Calculated properties

* AlRuO4 [#109]: DFT-r2SCAN ΔEf -1.99 eV atom⁻¹
* Sc4CuGa3 [#166]: DFT-r2SCAN ΔEf -0.56 eV atom⁻¹
* Nb2Sn [#136]: DFT-r2SCAN ΔEf -0.12 eV atom⁻¹
* BaPd2Zn3 [#191]: DFT-r2SCAN ΔEf -0.48 eV atom⁻¹
* Ge3Sb4O12 [#220]: r2SCAN+rVV10 ΔEf -1.64 eV atom⁻¹
* Ga4SnSb2Te [#82]: r2SCAN+rVV10 ΔEf -0.18 eV atom⁻¹
* Fe7Ti3O15 [#9]: r2SCAN+U ΔEf -2.21 eV atom⁻¹
* matlockite-type SrClF [#129]: DFT-r2SCAN ΔEf -3.61 eV atom⁻¹
* Ti5Co6Cu [#71]: DFT-r2SCAN ΔEf -0.32 eV atom⁻¹
* Zn(IO3)(OH) [#9]: r2SCAN+rVV10 ΔEf -0.85 eV atom⁻¹
* Mg4Ag5In [#123]: DFT-r2SCAN ΔEf -0.18 eV atom⁻¹
* KCu2VS4 [Ama2]: DFT-HSE06 ΔEf -0.93 eV atom⁻¹
* ScSbS3 [#160]: r2SCAN+rVV10 ΔEf -1.19 eV atom⁻¹
* dolomite-type MgSn(BO3)2: DFT-r2SCAN ΔEf -2.52 eV atom⁻¹
* Li2ZnGe3 [#156]: DFT-r2SCAN ΔEf -0.22 eV atom⁻¹
* Ca4AuZn3 [#25]: DFT-r2SCAN ΔEf -0.41 eV atom⁻¹